According to r2SCAN+rVV10, cubic CdS (110) with a hexagonal Zr (10-11) overlayer has a minimum interfacial distance of 2.45 Å and a dipole potential step across the interface of -0.794 eV.
According to r2SCAN+rVV10 with HSE06 band edges, cubic CuI (111)A with a fcc Au (111) overlayer, lattice match 3 (remark: this method failed a lab check: a barrier's change between two metals on one substrate) has an electron Schottky barrier of 1.85 eV and a hole Schottky barrier of 0.703 eV.
According to r2SCAN+rVV10, orthorhombic Ag3PS4 (010) with a face-centered cubic Ag (111) overlayer has a minimum interfacial distance of 2.64 Å and a dipole potential step across the interface of -0.429 eV.
At the r2SCAN+rVV10 level, fcc Cu (100) with a bcc Li (110) overlayer, lattice match 4 shows a work of separation W_sep of 2.01 J m-2, a minimum interfacial distance of 2.46 Å and a work function of the film minus that of the substrate of -1.33 eV.
According to r2SCAN+rVV10, cubic TaN (100) with a NaCl-type NdS (100) overlayer has a work of separation W_sep of 1.16 J m-2, a minimum interfacial distance of 2.58 Å and a work function of the film minus that of the substrate of -0.853 eV.
At the HSE06 with spin–orbit coupling level, the junction between Ga0.6875Al0.3125As and Al0.125Ga0.875As0.8125P0.1875, strained to GaAs (001) shows an electron barrier from the first layer into the second layer of -0.0781 eV, a hole barrier from the first layer into the second layer of -0.0438 eV, a calculated band gap Eg of the first layer of 1.72 eV and a calculated band gap Eg of the second layer of 1.60 eV.
At the r2SCAN+rVV10 level, orthorhombic SiSe2 (010) with a tetragonal TaAs (101) overlayer (remark: this method failed a lab check: work of separation) shows a work of separation W_sep of 0.496 J m-2.
According to HSE06 with spin–orbit coupling, the junction between Ga0.8125In0.1875As and In0.1875Al0.0625Ga0.75As, strained to In0.1875Al0.0625Ga0.75As (001) has an electron barrier from the first layer into the second layer of 0.0531 eV, a hole barrier from the first layer into the second layer of 0.0296 eV, a calculated band gap Eg of the first layer of 0.978 eV and a calculated band gap Eg of the second layer of 1.06 eV.
At the r2SCAN+rVV10 level, orthorhombic Sr2Sn (100) with an A15 Nb3Au (100) overlayer (remark: this method failed a lab check: work of separation) shows a work of separation W_sep of 1.96 J m-2.
At the r2SCAN+rVV10 level, orthorhombic P (010) with a cubic MgSe (100) overlayer shows a work of separation W_sep of 0.338 J m-2, a minimum interfacial distance of 3.36 Å and a dipole potential step across the interface of -0.0961 eV.
At the r2SCAN+rVV10 level, rhombohedral KLuS2 (10-14) with a fcc Cu (111) overlayer shows a minimum interfacial distance of 2.44 Å and a dipole potential step across the interface of 2.06 eV.
At the r2SCAN+rVV10 with HSE06 band edges level, an orthorhombic BaTiO3 (010)/cubic CuBr (110) stack shows a hole barrier from the film into the substrate of -2.33 eV and an electron barrier from the substrate into the film of -0.997 eV.
At the r2SCAN+rVV10 with HSE06 band edges level, a wurtzite-stannite Cu2MgSiSe4 (010)/cubic BaSnO3 (100) stack shows a hole barrier from the film into the substrate of 1.55 eV and an electron barrier from the substrate into the film of 1.08 eV.
According to r²SCAN, Ca6In2O (Fm-3m) has a r2SCAN work of adhesion to Mg(0001) of 1.19 J m-2, a r2SCAN interface energy with Mg(0001) of 0.14 J m-2 and an adhesion-to-cohesion ratio for contact with magnesium (0001) at the r²SCAN level of 0.972.
At the r²SCAN level, Li4TaNb3O12 (R3) shows a compression modulus of 121 GPa.
According to r2SCAN+rVV10, InAl3P4 (P-43m) has a ΔEf of -0.6 eV atom⁻¹.
According to r2SCAN+rVV10, tetragonal Ba4As2O (001) with a cubic YZn (100) overlayer (remark: this method failed a lab check: work of separation) has a work of separation W_sep of 1.12 J m-2.
At the r2SCAN+rVV10 level, P21 Te2O5(100) on R-3m NaTmS2(0001) shows a work of separation W_sep of 0.742 J m-2, a minimum interfacial distance of 2.13 Å and a dipole potential step across the interface of 5.14 eV.
At the r2SCAN+rVV10 with HSE06 band edges level, a SiO2 (100) (I-42d)/tetragonal AlInAs2 (100) [zincblende (110)] stack shows a hole barrier from the film into the substrate of -4.35 eV and an electron barrier from the substrate into the film of 2.08 eV.
According to r2SCAN+rVV10 with HSE06 band edges, Pd(111) on Mg-ended KMgF3(001) (cubic perovskite structure) has an electron Schottky barrier of 5.24 eV.
According to r2SCAN+rVV10 with HSE06 band edges, Im-3m W(111) on R3m InSe(0001), fit 2 (remark: this method failed a lab check: a barrier's change between two metals on one substrate) has an electron Schottky barrier of 0.611 eV and a hole Schottky barrier of 0.513 eV.
At the r²SCAN level, La3Cu4Si4 (Immm) shows a ΔEf of -0.7 eV atom⁻¹.
At the r2SCAN+rVV10 level, monoclinic Te2O5 (10-1) with a cubic HfO2 (111) overlayer shows a work of separation W_sep of 1.40 J m-2, a minimum interfacial distance of 1.90 Å and a dipole potential step across the interface of -0.496 eV.
At the r²SCAN level, CsY2F7 (Cmmm) shows a smallest commensurate supercell area on 4H-SiC(0001) with strain ≤ 2% of 98 Å² and an ε_misfit on 4H-SiC(0001) (best simple lattice match) of 12.0 %.